Simulation summary

| formula | space group | case | method | remark | ω_max(Γ) [cm^-1] |
|---|---|---|---|---|---|
| trigonal TaZnF6 | P312 | - | PBEsol | doubtful: a missing or small moment may come from starting with too little spin, or none; without LO-TO splitting | 509 |
| rhombohedral ZnLuPO | R-3m | - | MACE-MPA-0 (machine-learned potential) | without LO-TO splitting | 468 |
| orthorhombic Pb3Ge2Se2Te3 | Imm2 | lattice parameters set to Pb3Sn2Se2Te3 values | PET-MAD-S 1.6 (machine-learned potential) | without LO-TO splitting | 153 |
| ScTiNi4Al2 | P4/mmm | - | MACE-MPA-0 (machine-learned potential) | without LO-TO splitting | 319 |
| hexagonal Ta3N | P-6m2 | - | r²SCAN | doubtful; without LO-TO splitting | 564 |
| TaMoCN | Pmn21 | - | PBEsol | without LO-TO splitting | 716 |
| hexagonal IrGe | P63/mmc | - | LDA | without LO-TO splitting | 225 |
| cubic Al2NiMo | Fm-3m | - | LDA | without LO-TO splitting | 338 |
| orthorhombic AuNCO | Cmcm | - | HSE06+D3(BJ) | without LO-TO splitting | 2254 |
| hexagonal gallium ferrite (FeGaO3) | P63/mmc | - | CHGNet 0.3.0 (machine-learned potential) | not the ground state; without LO-TO splitting | 610 |
| cubic BiSnCu | F-43m | - | HSE06 | without LO-TO splitting | 107 |
| orthorhombic MoNbB2 | Pmc21 | - | PBEsol | without LO-TO splitting | 665 |
| monoclinic Sn3Se4TeS | Cm | - | r2SCAN+rVV10 | without LO-TO splitting | 284 |
| cubic spinel V2MgO4 | - | uniaxial [001] strain of +1.6% | r²SCAN | not the ground state; without LO-TO splitting | 681 |
| tetragonal ZnCu2Br4 | P-42m | at 1.5 GPa | HISS | without LO-TO splitting | 220 |
| rhombohedral SnPb3Se3Te | R3m | biaxial ε∥ = -3%, (0001) plane | PBEsol | without LO-TO splitting | 157 |